| crystal | case | method | remark | result |
|---|---|---|---|---|
| SiCl2SiCl3 adsorbate on the Si termination of hexagonal MoSi2(10-11) | - | optB88-vdW//rev-vdW-DF2 | the same calculation in rev-vdW-DF2 missed its lab check | formation energy taking HCl(g), SiH4(g) and H2(g) as reference states -5.08 eV |
| Al(C2H5)3Br(ads) on Al3Sc(111) with Al/Sc termination | - | optB88-vdW//rev-vdW-DF2 | the same calculation in rev-vdW-DF2 missed its lab check | ΔE_form (ref. Al(s), HBr(g), CH4(g), H2(g)) 1.16 eV |
| oxygen interstitial defect in a-In-Zn-O, In/Zn = 1/2 | at a site where it rests at charge 0 as a peroxide ion, with O bonded to In at 2.18 Å, In at 2.23 Å, In at 2.32 Å, and O bonded to Zn at 2.02 Å, Zn at 2.05 Å, Zn at 2.27 Å, Fermi level at the conduction band minimum, against ½O2 | DD-PBE0 | a learned potential made the glass; not checked against measurements, and a related check on crystals missed; a single hole may be bound too weakly; one site in one model; includes a lasting rearrangement of the glass; a lower form of another sort isn't counted | E_form, charge state -1 0.44 eV |
| CCHC(O)CHCC adsorbed on Rh(211) | - | rev-vdW-DF2 | this method missed its lab check | formation energy taking CH4(g), H2O(g) and H2(g) as reference states 6.75 eV |